Calculated properties

Q: What does r2SCAN+rVV10 with HSE06 band edges give for the Mg interstitial in 1T-hafnium disulfide (P$\bar{3}$m1) (under the most favourable growth conditions for the dopant, Δμ_Mg = -1.55 eV relative to the elemental phase) (remark: a lower state may be missing; not checked against measurements)?
A: The formation energy with Fermi level at valence band top (charge +2) is -3.04 eV and the formation energy with Fermi level in mid gap is -1.19 eV.